Calculated properties

amorphous In-Ga oxide (In:Ga = 1:1), O atom (bonded to 1 In and 2 Ga; 3.03 Å from the defect) at an O vacancy holding two H (charge 0; as two H on metals; the missing O was bonded to 3 Ga; nearest metals Ga at 1.6 Å, Ga at 2.1 Å, Ga at 2.4 Å, In at 3.3 Å and Ga at 3.4 Å) by DFT (r2SCAN) (remark: not checked against measurements; a learned potential made the glass; includes a lasting rearrangement of the glass; with the core hole its sign may differ) => initial-state O 1s binding-energy shift (relative to its element's mean in the defect-free film) -0.04 eV, initial-state O 1s binding-energy shift (relative to the same atom without the defect) -0.14 eV
MoP [P-6m2], Cl trapped at a vacancy of Mo by DFT (r2SCAN) (remark: not checked against measurements) => log10 of the vacancies per host atom needed to trap half of the Cl (100 °C) -49.9, log10 of the vacancies per host atom needed to trap half of the Cl (400 °C) -28.1, log10 of the vacancies per host atom needed to trap half of the Cl (800 °C) -18.0
wurtzite gallium(III) nitride, Ge incorporated on the Ga sublattice next to Fe incorporated on the Ga sublattice, charge +1, spin 5/2, about Cs symmetry, nucleus: Fe with 4 N at 1.95 to 2.01 Å, part of the defect and with the most spin by DD-PBE0 on HSE06 geometries (remark: transition-metal guests' couplings missed their lab check; the orbital term is left out, and may be large) => isotropic ⁵⁷Fe hyperfine coupling a -14.4 MHz, axial ⁵⁷Fe hyperfine coupling b (A∥ = a + 2b) 0.08 MHz
amorphous Ga2O3, O atom (neighbours Ga at 1.86 Å (which has 4 O), Ga at 1.92 Å (5 O), Ga at 1.98 Å (6 O)), defect-free, quenched sample 8 by r2SCAN ΔSCF (remark: not checked against measurements; a learned potential made the glass) => core-level O 1s binding-energy shift (relative to its element's mean in the defect-free film) -0.88 eV
Sn at the (21-31) TB in hcp Ru, one solute atom per 0.93 nm² by RPBE (remark: the same calculation in r2SCAN missed its lab check) => segregation energy from a substitutional site in bulk Ru (negative if bound) (most stable site) -1.13 eV
tetragonal rutile stannic oxide, Os incorporated on the Sn sublattice, net spin 2 μB at charge +2 and 3 μB at charge +1, in a metastable form at charge +2 by DFT (r2SCAN) (remark: a lower electronic state was found) => mass-weighted displacement ΔQ between the charge states (+2/+1) 1.30 amu^½ Å, largest displacement of an atom between the charge states (+2/+1) 0.06 Å
4H-silicon carbide [No. 186], vanadium incorporated on the Si sublattice next to Ge incorporated on the Si sublattice, 4H polytype, charge 0, spin 1/2, on the hexagonal site of Si and the quasi-cubic site of Si, about Cs symmetry, nucleus: Ge with 4 C at 1.95 to 1.97 Å, part of the defect, 3.14 Å from the atom with the most spin by hybrid DFT (HSE06) => quadrupole coupling eQVzz/h of ⁷³Ge -7.26 MHz, field-gradient asymmetry η 0.03, net spin on the atom (in its Voronoi cell) -0.001 electrons, net p spin on the atom (in its PAW sphere) -0.001 electrons
HZO [No. 7], N interstitial defect, net spin 0 μB at charge +3 and 1 μB at charge +2, in a metastable form at charge +2 by hybrid DFT (HSE06) => transition level above valence band (+3/+2) 1.64 eV, transition level below conduction band (+3/+2) 3.98 eV
gas-phase dissociative ionization e⁻ + As(NHMe)3 → As(NHMe)2 + NHMe⁺ (rearranged) + 2 e⁻ by CCSD(T)//ωB97X-D3(BJ) (remark: not checked against measurements) => thermochemical threshold energy at 0 K 8.79 eV
bixbyite indium sesquioxide [No. 206], In vacancy defect next to N incorporated on the O sublattice, charge 0, spin 1, on the In site with 6 O at a mean 2.19 Å, about C1 symmetry by DD-PBE0 on HSE06 geometries (remark: such values missed their lab check; not corrected for spin contamination) => zero-field splitting D (spin-spin part only) 32886 MHz, size of the zero-field splitting E (spin-spin part only) 355 MHz
rutile titania, Al incorporated on the Ti sublattice by hybrid DFT (HSE06) (remark: not checked against measurements) => highest stable charge 1 e, lowest stable charge -1 e
amorphous SiO2 with 1.4 free OH per nm², ligand transfer O* + PF5 → O-PF4* + F*, which hands F to a top Si atom (originally bonded to 4 O), 1.45 nm² cell by RPBE//r2SCAN+rVV10 (remark: not checked against measurements; one patch of a glass that a learned potential made; the site is in a strained three-membered ring; the surface is metastable, as it has a lower form) => activation barrier (from the adsorbed state) 0.56 eV, transition-state energy (relative to the separated reactants) 0.87 eV, overall barrier (largest rise from any state to a later one) 0.87 eV
Ru diffusion along the Σ3 (112)[1-10] symmetric tilt grain boundary in fcc Rh by RPBE (remark: the same calculation in r2SCAN missed its lab check) => energy of the substitutional Ru above the most stable state of Ru there 0.00 eV, energy of the pair of substitutional Ru and a vacancy on Rh sites above the most stable state of Ru there 1.40 eV, energy of the Ru interstitial or interstitialcy above the most stable state of Ru there 2.34 eV
gas-phase ion-pair formation e⁻ + YCl2(OSiMe3) → YCl2⁺ + OSiMe3⁻ + e⁻ by ωB97M-V//ωB97X-D3(BJ) (remark: not checked against measurements) => thermochemical threshold energy at 0 K 9.51 eV
wurtzite aluminum nitride, N self-interstitial next to Ga incorporated on the Al sublattice, charge -3 by DFT (r2SCAN) (remark: such values missed their lab check) => initial-state N 1s binding-energy shift from the perfect crystal (mean over 3 atoms 3.5 Å from the defect's centre, the lower in value of 2 sorts there) -1.98 eV, initial-state N 1s binding-energy shift from the perfect crystal (one atom 3.5 Å from the defect's centre, the higher in value of 2 sorts there) -1.92 eV
diamond-cubic germanium [No. 227], Te on a lattice site, neutral, 1e20 defects/cm³ by r2SCAN + T-matrix and Boltzmann transport (remark: this method missed its lab check; sensitive to a small gap between the defect's levels) => reduction of the lattice thermal conductivity at 300 K 38 %, added thermal resistivity at 300 K 10 m K/kW
the aqueous cleavage of the Ge-N bond of GeF3-NHGe(OH)3 (a cluster model of the oxidised surface of a nitride of Ge) by HF2⁻, 3 further explicit waters, etchant at 1 mol/L, associative path by PBE0-D3(BJ)/SMD//B3LYP-D4 (remark: this method missed its lab check) => Gibbs energy of the reactant complex relative to the separated reactants (25 °C) 8.7 kJ/mol, Gibbs energy of the first transition state relative to the separated reactants (Ge-O forms, 25 °C) 13.9 kJ/mol, Gibbs energy of the first intermediate relative to the separated reactants (adduct, 25 °C) -26.4 kJ/mol, Gibbs energy of the second intermediate relative to the separated reactants (adduct, 25 °C) -24.3 kJ/mol, Gibbs energy of the third transition state relative to the separated reactants (2 H transfers, 25 °C) -24.0 kJ/mol, Gibbs energy of the third intermediate relative to the separated reactants (adduct, 25 °C) -31.8 kJ/mol
titanium aluminide [No. 123], L10 structure, in compression along [110], other stresses relaxed by DFT (r2SCAN) (remark: past the first instability in r2SCAN) => true compressive stress (at 14% compressive strain) 36.4 GPa, true compressive stress (at 16% compressive strain) 45.2 GPa, true compressive stress (at 18% compressive strain) 56.5 GPa, true compressive stress (at 20% compressive strain) 68.0 GPa, true compressive stress (at 22% compressive strain) 82.1 GPa, true compressive stress (at 24% compressive strain) 97.9 GPa
thermal ALD of Al3Ti on Al-terminated Al3Ti(110) using TiI4 followed by AlH3(N(CH3)3), doses: 10 Pa for 2 s then 100 Pa for 10 s, with 5 s purges by a mean-field microkinetic model on optB88-vdW//rev-vdW-DF2 (worse than guessing on published processes) (remark: this model missed its lab check; some by-products' volatility is assumed; saturation is unsure, as dense layers rebuild the surface; the cycles deposit an excess of the co-reactant's metal, off the film's composition, with solid TiN favoured; the amount may depend on the film's assumed reach; the co-reactant alone keeps depositing its own metal; not yet steady) => net Al growth per cycle (400 °C) 420 atoms/nm², net Ti growth per cycle (400 °C) 0.45 atoms/nm²
amorphous indium zinc oxide with an atomic In:Zn ratio of 2:1, In atom (bonded to 5 O at 2.07 to 2.16 Å), defect-free, quenched sample 4 by r2SCAN with semicore states (remark: such values missed their lab check, which had only other elements; a learned potential made the glass) => quadrupole coupling C_Q of ¹¹⁵In 221 MHz
an extra B atom in amorphous Al60Ti40, in one cell, at the most stable site, with nearby atoms Al 2.19, Al 2.22, Al 2.25, Al 2.32, Ti 2.35, Ti 2.41, Ti 2.44, Ti 2.64 Å away by DFT (r2SCAN) (remark: a learned potential made the glass) => vibrational frequency of B in the fixed host (lowest of three modes) 389 cm⁻¹, vibrational frequency of B in the fixed host (middle of three modes) 426 cm⁻¹, vibrational frequency of B in the fixed host (highest of three modes) 561 cm⁻¹
C-for-Si substitution in the near-interface region of the SiO2/4H-SiC(1-100) stack, 0.3 Å into the amorphous SiO2 from interface 1, at a site bonded to 1 C + 3 O by HISS (remark: one site in one model; one charge is only metastable; the same calculation in HSE06 missed its lab check) => transition level above valence band of 4H-SiC (+2/+1) -0.41 eV, transition level above valence band of 4H-SiC (+2/0) -0.32 eV, transition level above valence band of 4H-SiC (+1/0) -0.24 eV
cubic Y2O3 [Ia-3], Si on Y's site next to a vacancy of O, charge +2, spin 1/2, on the Y site with 6 O at a mean 2.28 Å, about C1 symmetry, nucleus: O with 1 Si at 1.68 Å and 3 Y at 2.46 to 2.76 Å, 2.46 Å from the atom with the most spin by hybrid DFT (HSE06) => isotropic ¹⁷O hyperfine coupling a -13.6 MHz, axial ¹⁷O hyperfine coupling b (A∥ = a + 2b) -2.32 MHz, quadrupole coupling eQVzz/h of ¹⁷O -3.98 MHz, field-gradient asymmetry η 0.08, net spin on the atom (in its Voronoi cell) 0.045 electrons, net s spin on the atom (in its PAW sphere) 0.002 electrons
gaseous La2(C2H12B2N)6 (C2H12B2N has SMILES [BH3-][N+]([BH3-])(C)C), from the crystal with space group Pna21, 4 formula units per primitive cell, hypothetical packing copied from the Y analogue by rev-vdW-DF2 => dipole moment 0.00 D, mean La-B bond length 2.957 Å
ruthenium aluminide [No. 221], La diffusion via vacancies, starting from La on Ru's site and a vacancy of Ru, whose lowest pair has La moved to Al's site by optB86b-vdW on r2SCAN geometries (remark: not checked against measurements; the host rearranges differently round the pair and the lone vacancy) => solute-vacancy binding energy (positive if they attract) 0.83 eV
splitting of adsorbed SiH3N(C(CH3)(NCH3))(CH3) into surface-bound SiH3 and N,N'-dimethylacetamidinate fragments on the CoSi2(110) face terminated by both cobalt and silicon, Me-amd: N,N'-dimethylacetamidinate by harmonic transition-state theory on optB88-vdW//rev-vdW-DF2 (remark: the same calculation in rev-vdW-DF2 missed its lab check on barriers; it probably has a faster way to split; DFT didn't follow the whole path) => log10 of the forward rate constant in s⁻¹ (200 °C) 11.0, log10 of the forward rate constant in s⁻¹ (300 °C) 11.2, log10 of the forward rate constant in s⁻¹ (400 °C) 11.4, log10 of the backward rate constant in s⁻¹ (300 °C, per site at unit coverages) -2.4, log10 of the reaction probability per collision from the gas (300 °C) -0.2
platinum dialuminide [No. 225], fluorite-type structure, in tension along [221], other stresses relaxed by DFT (r2SCAN) => Young's modulus (at small strain) 130 GPa
amorphous indium zinc oxide with an atomic In:Zn ratio of 1:3, O atom (bonded to 1 In and 3 Zn at 1.92 to 2.13 Å), defect-free, quenched sample 7 by LAK on r2SCAN geometries (remark: such values missed their lab check; a learned potential made the glass) => quadrupole coupling C_Q of ¹⁷O -1.80 MHz
amorphous indium zinc oxide with an atomic In:Zn ratio of 5:1, In atom (bonded to 5 O; 3.78 Å from the defect) at interstitial H (charge +1; as a hydroxyl; nearest metals Zn at 2.3 Å, In at 2.4 Å, In at 2.4 Å, In at 2.6 Å and In at 3.7 Å) by DFT (r2SCAN) (remark: not checked against measurements; a learned potential made the glass; without the cell's charged background, about 0.2 eV higher per unit of positive charge; with the core hole its sign may differ) => initial-state In 1s binding-energy shift (relative to its element's mean in the defect-free film) 0.18 eV, initial-state In 1s binding-energy shift (relative to the same atom without the defect) 0.15 eV
Cl-for-O substitution in amorphous In-Zn oxide with 1 In to every 5 Zn, at an O site originally bonded to Zn at 1.96 Å, Zn at 1.99 Å, Zn at 2.01 Å, Zn at 2.09 Å by hybrid DFT (HSE06) (remark: a learned potential made the glass; not checked against measurements; one site in one model) => Fermi level, counted upwards from the conduction band minimum, at which the ion takes two electrons and parts into a neutral O vacancy and a distant ion (charge +1) 0.89 eV
OH-terminated m-HfO2(-111) (terminal OH: 2.3 nm⁻², bridging OH: 2.3 nm⁻²), C atom (bonded to H and 2 C; one of 5 alike) of intact adsorbed aniline, coverage 0.76 per nm² by HSE06 ΔSCF on r2SCAN+rVV10 geometries (remark: not checked against measurements) => core-level C 1s binding-energy shift (relative to C bonded to H and 2 C in gaseous aniline, a mean over 5 such atoms) -0.04 eV
hydroxyl-terminated α-Al2O3(0001), 15.3 bridging OH per nm², reaction Fe(CO)5 → Fe(CO)4* + CO (neutral ligand's displacement), 1.37 nm² cell by RPBE//r2SCAN+rVV10 (remark: not checked against measurements) => adsorption energy before reaction (negative if bound) 0.35 eV, reaction energy (from the separated reactants to the separated products) 1.63 eV, reaction energy (from the separated reactants to the adsorbed products, before desorption) 1.70 eV, desorption energy of the gaseous product -0.07 eV